Calculations on the (0001) surface of Ti3W4 (R-3m, No. 166) (6.3 Å film) with DFT (LDA) yield a WF of 4.55 eV.